Computed values

Within DFT (r2SCAN), a (0 1 0)-oriented surface of orthorhombic CaYCu₃ [Cmcm, no. 63] is found to have a ΔE_ads(H₂O) at the r²SCAN level of -0.79 eV, a ΔE_ads(NH₃) at the r²SCAN level of -0.68 eV and an adsorption energy of H₂O relative to that of NH₃ at the r²SCAN level of -0.108 eV.
Within r2SCAN+U, triclinic CdV₄O₁₀ [P1̄, no. 2] is found to have a rigidity modulus of 42 GPa and a modulus of elasticity of 110 GPa.
Ba2MgTeO6 [Fm-3m] was studied in hybrid DFT (HSE06), where its calculated Eg (direct) equals 4.02 eV.
Within hybrid DFT (HSE06), triclinic CuIn₃Se₅ [P1, no. 1] is found to have a calculated Eg (direct) of 1.19 eV.
rhombohedral Ti₈TaV₁₅O₅₆ [R3, no. 146] was studied in DFT (r2SCAN), where its magnetization M equals 0.00 μ_B/atom.
monoclinic Tm₂Mo₂C₃ [C2/m, no. 12] was studied in DFT (r2SCAN), where its crystal density equals 9.38 g/cm³, its energy relative to competing phases equals 38 meV/atom and its D(EF) equals 0.33 per eV per atom.
Ag3BiCl6 [R-3] was studied in DFT (r2SCAN), where its separation ΔE between the top valence band and the next lower band at the hole band edge equals 0.47 eV.
Within DFT (r2SCAN), Th5Pb3 [P63/mcm] is found to have a volume per atom of 32.2 Å^3/atom.